Calculated properties

| Crystal | System | Theory | Shortest Ge-F distance (center to ligand) [Å] | Longest Ge-F distance (center to ligand) [Å] | Ge-N distance [Å] | F-Ge-F angle [degrees] | Smallest F-Ge-N angle [degrees] | Largest F-Ge-N angle [degrees] |
|---|---|---|---|---|---|---|---|---|
| gaseous GeF2(NH2)⁻ | singlet, anion of: amidodifluorogermanium | ωB97X-D3(BJ) | 1.830 | 1.850 | 1.916 | 94 | 93 | 98 |